Simulation summary

| formula | space group | theory | remark | formation energy from the elements [eV atom⁻¹] |
|---|---|---|---|---|
| Y2BiTe | R-3m, no. 166 | MACE-MPA-0 (machine-learned potential) | - | -1.15 |
| Lu2ZrTiO7 | Imma, no. 74 | OFR2 | doubtful: it includes the strain energy of another functional's geometry | -3.48 |